Simulation summary

* beta-Si3N4, pair made of Al on the Si site and C on the Si site, most favourable atomic arrangement for each defect charge: DD-r²SCAN (remark: the pair may not be bound; not checked against measurements) ΔV_rel (q = -2, EF = EV) 1.4 Å³, ΔV_rel (q = -2, EF = EC) -3.1 Å³
* monoclinic ZrO2 (space group No. 14), pair made of Ga on the Zr site and Nb on the Zr site, most favourable atomic arrangement for each defect charge: DD-r²SCAN (remark: the pair may not be bound; not checked against measurements) ΔV_rel (q = -2, EF = EV) 1.2 Å³, ΔV_rel (q = -2, EF = EC) 0.6 Å³
* m-HfO2, pair made of Sr on the Hf site and an interstitial F atom, most favourable atomic arrangement for each defect charge: DFT-HSE06 (remark: not checked against measurements) ΔV_rel (q = -3, EF = EV) 17.0 Å³, ΔV_rel (q = -3, EF = EC) 16.9 Å³, dE_f/dε_∥ ((001) biaxial strain, tension positive, charge state -3, EF = E_VBM) -306 meV/%, rate of change of formation energy with axial tensile strain, stress applied along [100] only, charge -3, electron chemical potential at the valence band maximum -161 meV/%
* InP, interstitial Ni atom, minimum-energy geometry along the jump path: DFT-r2SCAN (remark: this method missed its lab check) defect relaxation volume for q = 0 3.8 Å³
* rutile SnO2 (space group P42/mnm), Sb on Sn's site next to Zn on Sn's site, in its lowest form at each charge: HSEsol (remark: not checked against measurements) ΔV_rel (q = -1, EF = EV) -1.7 Å³, ΔV_rel (q = -1, EF = EC) -10.2 Å³, dE_f/dε_∥ ((001) biaxial strain, tension positive, charge state -1, EF = E_VBM) 9 meV/%, rate of change of formation energy with axial tensile strain, stress applied along [100] only, charge -1, electron chemical potential at the valence band maximum 2 meV/%
* 4H-SiC, pair made of Be on the Si site and Be on the Si site, most favourable atomic arrangement for each defect charge: DFT-HSE06 (remark: the pair may not be bound; not checked against measurements) ΔV_rel (q = -2, EF = EV) -0.6 Å³, ΔV_rel (q = -2, EF = EC) -1.4 Å³, dE_f/dε_∥ ((001) biaxial strain, tension positive, charge state -2, EF = E_VBM) 119 meV/%, strain derivative of the defect formation energy for uniaxial stress along [100] (tensile strain positive), charge state -2, EF at the VBM, minimum over defect orientations 7 meV/%, maximum strain derivative of the defect formation energy over orientations, uniaxial tension along [100], charge state -2, Fermi level at the VBM 109 meV/%
* CoAl (space group Pm-3m), interstitial P, another low site, P next to 3 Co and 2 Al, host Co displaced off the lattice sites, 1.03 Å from the nearest ideal Co site: DFT-r2SCAN (remark: run without spin, though r2SCAN would give the crystal moments; rough, from a coarse k-mesh) relaxation volume 23.6 Å³
* cubic AuAl2 (space group No. 225), pair made of an interstitial N atom and a vacancy on the Al sublattice: DFT-r2SCAN (remark: only metastable, as the same atoms are lower as a pair) relaxation volume in a 192-site supercell 8.3 Å³, distance from the point-defect atom to the closest aluminum atom 1.86 angstrom, N defect to vacant-site-center distance 2.57 angstrom, Bader net charge of the nitrogen atom forming the defect -2.17 e
* NbSi2 (space group P6222), interstitial H next to a vacancy of Nb: DFT-r2SCAN relaxation volume in a 243-site supercell -2.7 Å³, distance from the point-defect atom to the closest silicon atom 1.77 angstrom, H defect to vacant-site-center distance 1.71 angstrom, Bader net charge of the hydrogen atom forming the defect -0.54 e
* Cu2O (space group Pn-3m), Cl on O's site next to N on O's site, in its lowest form at each charge: DD-r²SCAN (remark: not checked against measurements) ΔV_rel (q = +1, EF = EV) 12.5 Å³, ΔV_rel (q = +1, EF = EC) 15.8 Å³
* ZnO, pair made of N on the O site and a Zn interstitial, most favourable atomic arrangement for each defect charge: HSEsol (remark: not checked against measurements) ΔV_rel (q = +2, EF = EV) 15.9 Å³, ΔV_rel (q = +2, EF = EC) 20.5 Å³, dE_f/dε_∥ ((001) biaxial strain, tension positive, charge state +2, EF = E_VBM) -204 meV/%, strain derivative of the defect formation energy for uniaxial stress along [100] (tensile strain positive), charge state +2, EF at the VBM, minimum over defect orientations -74 meV/%, maximum strain derivative of the defect formation energy over orientations, uniaxial tension along [100], charge state +2, Fermi level at the VBM -46 meV/%
* monoclinic Ga2O3, Cd on the Ga site, most favourable atomic arrangement for each defect charge: DD-r²SCAN (remark: not checked against measurements) ΔV_rel (q = -1, EF = EV) 11.4 Å³, ΔV_rel (q = -1, EF = EC) 4.2 Å³, dE_f/dε_∥ ((001) biaxial strain, tension positive, charge state -1, EF = E_VBM) -225 meV/%, rate of change of formation energy with axial tensile strain, stress applied along [100] only, charge -1, electron chemical potential at the valence band maximum -46 meV/%
* wurtzite GaN (space group P63mc), O on N's site next to Sn on Ga's site, in its lowest form at each charge: DD-r²SCAN (remark: not checked against measurements) defect relaxation volume for q = 0 9.7 Å³, rate of change of formation energy with (001) in-plane biaxial tensile strain at charge 0 -219 meV/%, minimum ∂E_form/∂ε over orientations, uniaxial tension along [100] with lateral relaxation, charge state 0 -98 meV/%, dE_f/dε for uniaxial stress ∥ [100] (ε > 0 in tension, q = 0, max. over orientations) -25 meV/%
* Ge, pair made of an In substitutional and a P substitutional, most favourable atomic arrangement for each defect charge: DD-r²SCAN defect relaxation volume for q = 0 6.5 Å³, rate of change of formation energy with (001) in-plane biaxial tensile strain at charge 0 -39 meV/%, strain coefficient of the formation energy for uniaxial stress along [110], tension positive, charge state q = 0 -19 meV/%
* α-Al2O3 (space group No. 167), pair made of F on the O site and La on the Al site, most favourable atomic arrangement for each defect charge: DFT-HSE06 (remark: not checked against measurements) ΔV_rel (q = +1, EF = EV) 19.2 Å³, ΔV_rel (q = +1, EF = EC) 27.4 Å³, dE_f/dε_∥ ((001) biaxial strain, tension positive, charge state +1, EF = E_VBM) -547 meV/%, strain derivative of the defect formation energy for uniaxial stress along [100] (tensile strain positive), charge state +1, EF at the VBM, minimum over defect orientations -201 meV/%, maximum strain derivative of the defect formation energy over orientations, uniaxial tension along [100], charge state +1, Fermi level at the VBM -177 meV/%
* GaAs, pair made of Be on the Ga site and Se on the As site, most favourable atomic arrangement for each defect charge: DFT-r2SCAN defect relaxation volume for q = 0 -10.0 Å³, rate of change of formation energy with (001) in-plane biaxial tensile strain at charge 0 52 meV/%, minimum ∂E_form/∂ε over orientations, uniaxial tension along [110] with lateral relaxation, charge state 0 25 meV/%, dE_f/dε for uniaxial stress ∥ [110] (ε > 0 in tension, q = 0, max. over orientations) 26 meV/%